Calculated properties

With r2SCAN+rVV10, we obtain for BiNbSe₄ [P-1, #2] a mass density of 6.36 g cm⁻³, a decomposition energy (negative if stable) of 74 meV per atom and a cohesion energy of 3.98 eV per atom.
Calculations on Pd₃Te₄ [P-3m1, #164] with r2SCAN+rVV10 yield a mass density of 8.70 g cm⁻³, a cohesion energy of 3.68 eV per atom and a DOS at EF of 0.483 per eV per atom.
Calculations on ZrReN₂ [Pnma, #62] with GGA-PBEsol yield a mass density of 11.88 g cm⁻³, a decomposition energy (negative if stable) of 125 meV per atom and a DOS at EF of 0.37 per eV per atom.
Calculations on Fe₂TiGa [Fm-3m, #225] with r2SCAN+rVV10 yield a mass density of 7.28 g cm⁻³, a decomposition energy (negative if stable) of 103 meV per atom, a cohesion energy of 4.65 eV per atom and a DOS at EF of 1.40 per eV per atom.
Calculations on K₂Mn₃AlGe₄ [P4/nmm, #129] with r2SCAN meta-GGA yield a mass density of 4.42 g cm⁻³, a decomposition energy (negative if stable) of 106 meV per atom, a cohesion energy of 3.19 eV per atom and a DOS at EF of 0.35 per eV per atom.
With r2SCAN+U, we obtain for t-LiFeO₂ [Pna2₁, #33] a mass density of 3.56 g cm⁻³ and a decomposition energy (negative if stable) of 12 meV per atom. Experiment gives LiFeO2 (cubic, Fm-3m) a density of 4.368 g/cm³ (single crystal).
Calculations on Cu₄MoO₅ [P4/nmm, #129] with r2SCAN meta-GGA yield a mass density of 5.27 g cm⁻³, a decomposition energy (negative if stable) of 130 meV per atom, a cohesion energy of 4.56 eV per atom and a DOS at EF of 0.37 per eV per atom.
Calculations on GeIr₂O₆ [P-42₁m, #113] with r2SCAN meta-GGA yield a mass density of 9.98 g cm⁻³ and a cohesion energy of 5.13 eV per atom.
Calculations on ScIn₃O₃ [P-3, #147] with r2SCAN meta-GGA yield a mass density of 6.26 g cm⁻³, a decomposition energy (negative if stable) of 58 meV per atom, a cohesion energy of 4.80 eV per atom and a DOS at EF of 0.15 per eV per atom.
Calculations on ScSiO₃ [P2₁/c, #14] with r2SCAN meta-GGA yield a mass density of 3.25 g cm⁻³, a decomposition energy (negative if stable) of 114 meV per atom and a cohesion energy of 6.65 eV per atom.
With r2SCAN+rVV10, we obtain for YBiIn₂O₆ [Ibca, #73] a mass density of 7.17 g cm⁻³, a decomposition energy (negative if stable) of 82 meV per atom and a cohesion energy of 5.13 eV per atom.
Calculations on Mn₂Rh₂S₅ [P3m1, #156] with r2SCAN+rVV10 yield a mass density of 5.02 g cm⁻³, a decomposition energy (negative if stable) of 25 meV per atom and a cohesion energy of 4.60 eV per atom.
With r2SCAN meta-GGA, we obtain for Be4NiO3 [P-4m2] a mass density of 4.00 g cm⁻³, a decomposition energy (negative if stable) of 84 meV per atom, a cohesion energy of 5.81 eV per atom and a DOS at EF of 0.06 per eV per atom.
Calculations on Cu3Sb2 [P3] (no spin) with r2SCAN+rVV10 yield a mass density of 7.63 g cm⁻³, a cohesion energy of 3.52 eV per atom and a DOS at EF of 0.309 per eV per atom.
With r2SCAN+rVV10, we obtain for In2SnO5 [P1] a mass density of 7.20 g cm⁻³, a decomposition energy (negative if stable) of 54 meV per atom and a cohesion energy of 4.75 eV per atom.
With r2SCAN meta-GGA, we obtain for YAu₂O₄ [C2/c, #15] a mass density of 10.08 g cm⁻³ and a cohesion energy of 4.67 eV per atom.
Calculations on LaCoInO₅ [P2₁/c, #14] with r2SCAN+U yield a mass density of 5.93 g cm⁻³ and a decomposition energy (negative if stable) of 141 meV per atom.
Calculations on Li₃Mn(CO₃)₂(O₂) [P-1, #2] with r2SCAN+U yield a mass density of 2.75 g cm⁻³ and a decomposition energy (negative if stable) of 119 meV per atom.
With r2SCAN+rVV10, we obtain for NiZrSe5 [C2/m] a mass density of 5.78 g cm⁻³, a decomposition energy (negative if stable) of 27 meV per atom, a cohesion energy of 4.32 eV per atom and a DOS at EF of 0.17 per eV per atom.
Calculations on FeGaAl [I4mm] with r2SCAN meta-GGA yield a mass density of 6.53 g cm⁻³, a decomposition energy (negative if stable) of 68 meV per atom, a cohesion energy of 3.82 eV per atom and a DOS at EF of 0.03 per eV per atom.
With r2SCAN+rVV10, we obtain for NiCu₄P₂ [Cmcm, #63] a mass density of 7.02 g cm⁻³, a decomposition energy (negative if stable) of 19 meV per atom, a cohesion energy of 4.25 eV per atom and a DOS at EF of 0.40 per eV per atom.
With r2SCAN meta-GGA, we obtain for Ba3Pb4Ge2 [P-3m1] a mass density of 7.33 g cm⁻³, a cohesion energy of 3.39 eV per atom and a DOS at EF of 0.03 per eV per atom.
With r2SCAN+U, we obtain for HoCdMnScO6 [P21] a mass density of 7.03 g cm⁻³ and a decomposition energy (negative if stable) of 11 meV per atom.
With r2SCAN+U+rVV10, we obtain for MgCo₂Si₄O₁₀F₂ [C2/m, #12] a mass density of 3.37 g cm⁻³ and a decomposition energy (negative if stable) of 7 meV per atom.